## trigonal VHfTaC3 (P3m1, No. 156), neutral v_V center (site 1 of 2), 48-atom supercell, referenced to the pure elements
r2SCAN results
E_f: 5.64 eV

## monoclinic La2Pt8P (Cm, No. 8), neutral Pt_La center, 33-atom supercell, referenced to the pure elements
PET-OMat-S (machine-learned potential) results
E_f: 5.27 eV

## tetragonal SrClBr (P4/nmm, No. 129), neutral Br_i center, 24-atom supercell, referenced to the pure elements
r²SCAN+rVV10 results
remark: doubtful: it includes the strain energy of another functional's geometry
E_f: 1.25 eV

## orthorhombic V5Co (Cmmm, No. 65), neutral v_V center (next to 4 Co and 4 V), 36-atom supercell, Co-rich conditions
r²SCAN+rVV10 results
E_f: 2.84 eV

## rhombohedral MgLa2VO6 (R-3, No. 148), neutral v_O center, 30-atom supercell, referenced to the pure elements
HSE06 results
remark: doubtful: it includes the strain energy of another functional's geometry
E_f: 4.86 eV

## cubic SrAu4Sn (F-43m, No. 216), neutral V_Sn center, 24-atom supercell, referenced to the pure elements
AM05 results
remark: doubtful: it includes the strain energy of another functional's geometry
E_f: 0.60 eV

## orthorhombic Cd3ZnSe2Te2 (Amm2, No. 38), neutral V_Zn center, 32-atom supercell, referenced to the pure elements
PET-OMat-S+D3(BJ) (machine-learned potential) results
E_f: 2.09 eV

## monoclinic Ca3Ga4Al2 (C2/m, No. 12), neutral V_Ca center (12-fold site), 27-atom supercell, referenced to the pure elements
PBEsol results
E_f: 2.77 eV

## cubic ZrNbCo4 (F-43m, No. 216), neutral V_Nb center, 24-atom supercell, referenced to the pure elements
PBEsol results
E_f: 1.61 eV

## tetragonal YCu2Bi2Te2O4 (I4/mmm, No. 139), neutral V_Bi center, 33-atom supercell, referenced to the pure elements
rVV10 results
E_f: 4.61 eV

## cubic SrAg5 (F-43m, No. 216), neutral V_Ag center (6-fold site), 24-atom supercell, Ag-rich conditions
N12 results
remark: doubtful: it includes the strain energy of another functional's geometry
E_f: 0.72 eV

## triclinic CdHgZn2Se4 (P1, No. 1), neutral V_Hg center, 32-atom supercell, referenced to the pure elements
LDA results
remark: doubtful: it includes the strain energy of another functional's geometry
E_f: 2.37 eV